DFT results

We ran r2SCAN on the Si vacancy on Si-terminated C54 TiSi2(111) (top atoms shifted to the lowest form found in the cut's own cell, with a the shortest axis and c the longest) (remark: not checked against measurements; its lowest form is 2 × Si vacancy plus Si adatom; a lower form of the defect may exist) and found that its effective formation energy (stoichiometric bulk reference, 300 °C) is 0.42 eV. We ran r2SCAN+rVV10 on wurtzite Al0.75Sc0.25N with Lu on 12.5% of the cation sites (stress-free, one quasi-random Al30Sc12Lu6N48 cell) and found that its density (ρ) is 4.479 g cm⁻³, its effective polar phonon frequency perpendicular to c is 594 cm-1 and its effective frequency of polar phonons polarized along c is 463 cm-1. When the aqueous conversion of H$_{3}$PO$_{4}$ and Si(OH)$_{3}$(NHSiF$_{3}$) into SiF$_{3}$(NH$_{2}$) and Si(OH)$_{3}$(OP(O)(OH)$_{2}$) (1 M undissociated species in pure water, implicit solvent only) is calculated with ωB97M-V/SMD//B3LYP-D4 (remark: checked against only a few measurements), the Gibbs free energy of reaction at 25 °C is -37.2 kJ/mol and the electronic reaction energy is -37.4 kJ/mol. When the reaction O-Hf(NEt2)3* + NH3 → O-Hf(NH2)(NEt2)2* + HNEt2 (co-reactant's ligand exchange; following O-H* + Hf(NEt2)4 → O-Hf(NEt2)3* + HNEt2; the grafted Hf is bonded to one O and one OH of the surface) on α-cristobalite SiO2(101) with 4.9 single silanols per nm² (1.63 nm² cell) is calculated with RPBE//r2SCAN+rVV10 (remark: not checked against measurements), the E$_{ads}$ before reaction (negative = bound) is -0.11 eV, the overall reaction energy, from separated reactants to separated products is -0.54 eV, the energy change from the separated reactants to the separated products, at the energetically preferred site found is -0.91 eV, the ΔE$_{rxn}$ from the separated reactants to the adsorbed products, prior to desorption is 0.56 eV and the desorption energy of the gaseous product is -1.10 eV. We ran PBEsol on Cu_5/TiN(111)-Ti (clean surface, Ti-terminated) (lowest in energy among the flat-lying isomers) (remark: the slab's magnetism may be an artefact) and found that its d$_{min}$(Cu-Cu) in the cluster is 2.53 Å, its distance to the nearest surface Ti atom is 2.39 Å, its cluster charge by Bader (QTAIM) partitioning is -2.74 e, its sum of the Hirshfeld spin moments of the cluster atoms is 0.0 Bohr magnetons and its cluster adhesion energy referenced to the unrelaxed gas-phase cluster in its supported shape (positive means bound) is 11.95 eV. When an aluminum–vacancy defect pair (Al$_\text{Ga}$–Vac$_\text{Zn}$) in InGaZnO$_{4}$ (P2/m) (row-ordered Ga/Zn, charge state -2, C1 symmetry) is calculated with PBEsol at r2SCAN's lattice, the interatomic distance d_Al–O from the defect Al, averaged over 3 adjacent O atoms is 1.815 Å. We ran ωB97X-D3(BJ) on gaseous ZrCl3(NEt2)⁺ (doublet, cation of: trichloro(diethylamido)zirconium) and found that its charge on the Zr atom from Hirshfeld population analysis (HPA) is 0.71 e, its partial charge per Cl atom (Hirshfeld) is -0.09 e, its Hirshfeld charge of the diethylamido group is 0.56 e, its Hirshfeld ρ$_{s}$(Zr) is 0.04, its per-atom Cl Hirshfeld spin population is 0.01 and its Hirshfeld spin on the diethylamide ligand is 0.94. We ran r2SCAN on an isolated [001] wire in vacuum, 0.61 nm in diameter, of Al$_{3}$Ti (I4/mmm) (D022 structure, 16 atoms per repeat, as Al12Ti4) and found that its bond deficit of the ideal cut normalised to the bulk bond count (r$_{cut}$ = 3.24 Å) is 44 % and its undercoordinated atom fraction (as cut, before relaxation) is 100 %. We ran HSE06 ΔSCF on r2SCAN+rVV10 geometries on a Mo atom (bonded to 2 O and 2 Cl) of intact adsorbed MoO2Cl2 on Si(100)-(2×1), with one F on each dimer atom (coverage 0.85 per nm²) (remark: not checked against measurements; a bond of the surface opens; less sure, as electrons probably drifted into a level that the hole pulls down; less sure for a transition metal in a compound) and found that its Mo 3d5/2 BE shift relative to gas-phase MoO$_{2}$Cl$_{2}$ (Mo bonded to 2 O and 2 Cl) is -2.48 eV. When gaseous Hf(vinyl)Cl3 (name: trichloro(vinyl)hafnium) is calculated with CCSD(T)//ωB97X-D3(BJ) (remark: not checked against measurements), the vertical ionization potential is 10.71 eV, the adiabatic ionisation energy is 9.54 eV, the vertical EA is 0.51 eV, the electron affinity E(optimized neutral) − E(optimized anion) is 0.91 eV and the vertical detachment energy of the anion is 1.69 eV. When an O atom (in CH3O3S; bonded to S, and to Ru of the surface; one of 3 alike) of reacted MeSO3H (split into CH3O3S (on Ru) and H (on O)) on Ru(0001), with a quarter layer of O in hcp hollows (2×2) (coverage 0.99 per nm²) is calculated with RPBE ΔSCF on r2SCAN+rVV10 geometries (remark: not checked against measurements; other products may be lower), the core-level O 1s binding-energy shift (relative to O bonded to S in gaseous MeSO3H, after adding the adsorbate-free surface's work function) is -1.14 eV. We ran PBEsol on vacancy-compensated Ba-doped Pca2₁ HfO$_{2}$, Ba on 3.12% of cation sites and vacancies on 1.56% of O sites (Hf$_{31}$BaO$_{63}$ SQS (one configuration), (001) film strained biaxially by +1%, collective polarization reversal with role reversal of polar and spacer layers) (remark: not checked against measurements) and found that its switching barrier E$_{b}$ is 33.4 meV per formula unit, its energy of the polarization-reversed state with respect to the starting state, for a fixed dopant arrangement is 22.6 meV per formula unit and its spontaneous polarization P$_{s}$ (half the switched charge along c) is 46.2 μC/cm2. We ran PBE0-D3(BJ)/SMD//B3LYP-D4 on water-induced Si–H scission in the Si model cluster SiH(SiH$_{3}$)$_{2}$-H under aqueous conditions (no further explicit waters, etchant at 1 mol/L, direct path with no adduct) (remark: this method missed its lab check) and found that its ΔG(separated reactants → reactant complex) at 25 °C is 9.2 kJ/mol, its ΔG$_{TS}$ relative to the free reactants at 25 °C (Si–O formed, Si–H broken, H transferred) is 172.9 kJ/mol and its Gibbs energy ΔG of the post-reactive complex relative to the reactants at infinite separation (25 °C) is -23.8 kJ/mol. We ran r2SCAN on an O atom (neighbours Ga at 1.83 Å (which has 3 O), Ga at 1.86 Å (4 O), Zn at 2.18 Å (4 O); 2.8 Å from the defect) at an O vacancy (charge +1; the missing O was bonded to 1 Ga and 2 Zn; nearest metals Zn at 1.7 Å, Ga at 1.9 Å, Zn at 2.1 Å, Ga at 3.1 Å and Ga at 3.4 Å) in amorphous Ga-Zn-O with Ga:Zn = 1:1 (remark: a learned potential made the glass; this form is never the stable one in HSE06) and found that its spin-up minus spin-down s-electron count in the atomic PAW sphere is 0.004 electrons and its p contribution to the atom's net spin in its projector augmented-wave (PAW) sphere is 0.078 electrons. When a surface O atom (bonded to H and Al, and to Hf of the adsorbate; donating an H bond to O; level with the adsorbate-free surface's top heavy atom; one of 3 alike) beside reacted HfCl4 (split into Cl3Hf (on O) and Cl (with no bond to the surface)) on AlN(0001), with OH on three in four of the top Al atoms and H2O on the rest (coverage 1.00 per nm²) is calculated with r2SCAN+rVV10 (remark: the slab has an unscreened polarization field; the surface is metastable, as it has a lower form; other products may be lower), the d(O–H) is 1.00 Å, the d(O–Al) is 1.79 Å, the O–Hf bond length to the adsorbate is 2.16 Å and the H-bond distance between its own H and the accepting O atom is 1.77 Å. When a freestanding (001)-oriented tetragonal ZrO$_{2}$ (P42/nmc) thin film with a thickness of 4 cation layers (clean slab, indexed to a 3.6 × 3.6 × 5.2 Å bulk cell) is calculated with HSE06 on r2SCAN+rVV10 geometries (remark: not checked against measurements; the k-mesh can miss a band edge), the χ (bulk CBM, two-surface average) is 3.02 eV. We ran PBEsol on the (001) twin boundary in monoclinic HfO2 (remark: from thin grains and few k-points, so it can be tenths of an eV off; may depend on the cell's size) and found that its highest occupied level minus bulk valence band maximum is -0.07 eV and its energy of the lowest empty state relative to the bulk conduction-band edge is 0.18 eV. When the initial uptake of MoCl5 after the inhibitor butanal (100 Pa; a full layer wherever it stays) on clean Ru(0001) vs. amorphous SiO$_{2}$ with 4.1 OH/nm² (precursor pressure of 10 Pa) is calculated with transition-state theory on optB88-vdW//r2SCAN+rVV10 (no better than guessing on published processes) (remark: r2SCAN+rVV10 missed its lab check on sticking probabilities; first steps on ideal surfaces, not a film's selectivity; one patch of a glass that a learned potential made; the slab has a lower form; this approach missed its lab check on selectivity; uptake on Ru(0001) is rough; uptake on SiO2 may be too low), the base-10 logarithm of the uptake rate on Ru(0001) relative to SiO$_{2}$ at 250 °C is 0.0, the base-10 logarithm of the uptake rate on Ru(0001) relative to SiO$_{2}$ at 400 °C is 0.4 and the base-10 logarithm of the uptake rate on Ru(0001) relative to SiO$_{2}$ at 550 °C is 0.7. We ran r2SCAN on PBEsol geometries on atomic site-swapping disorder in IrAl (Pm-3m) (S$_{LRO}$ = 0.91, versus 1 for the ordered crystal and 0 for random site occupancy) (remark: a cell changed shape, which a film might not allow) and found that its approximate relative contribution of iridium to the PDOS at E$_{F}$ is 98 % and its approximate relative contribution of aluminum to the PDOS at E$_{F}$ is 2 %. We ran r2SCAN+rVV10 on free-standing wz-ZnO(0001) (bulk space group P6_3mc, thickness of 4 cation layers) ((2×2) surface cell, OH⁻ on the positive face and H⁺ on the negative face, 2 of each added per 36 Å²) (remark: the same calculation in HSE06 missed its lab check; sensitive to the arrangement of H; the k-mesh can miss a band edge) and found that its ionization energy from the bulk VBM at the positive polar surface is 4.21 eV and its IE from the bulk valence band edge (P⁻ face) is 4.95 eV. We ran r2SCAN+rVV10 on a single Pt atom adsorbed at a close-packed step of Mo(110) (remark: the slab's magnetism may be an artefact) and found that its ΔE(terrace → step foot) is -0.422 eV. We ran ωB97M-V without VV10//ωB97X-D3(BJ) on gaseous MgCl(OMe) (name: chloro(methoxo)magnesium) and found that its dipole moment is 1.69 D. When an isolated neutral W–Ir atom pair (lowest-energy electronic state found) is calculated with scalar-relativistic r2SCAN, the energy of the highest occupied orbital at an internuclear distance of 1.6 Å is -3.73 eV, the energy of the highest occupied orbital at an internuclear distance of 1.8 Å is -4.04 eV and the energy of the highest occupied orbital at an internuclear distance of 2 Å is -4.31 eV. We ran r2SCAN on HSE06 geometries on a carbon–nitrogen defect pair (C$_\text{O}$–N$_\text{O}$) in monoclinic Ga$_{2}$O$_{3}$ (charge 0, spin 1/2, on the O site with 3 Ga at a mean 1.87 Å and the O site with 3 Ga at a mean 1.87 Å, about Cs symmetry, nucleus: Ga with 5 O at 1.95 to 2.21 Å and 1 C at 2.01 Å, 2.01 Å from the atom with the most spin) (remark: this charge is never the stable one; the isotropic part lacks core polarization; in a test radical the isotropic part was over 25% off the all-electron value) and found that its isotropic hyperfine parameter a(⁶⁹Ga) is -134 MHz and its dipolar hyperfine coupling T(⁶⁹Ga) (A∥ = A$_{iso}$ + 2T) is 1.93 MHz.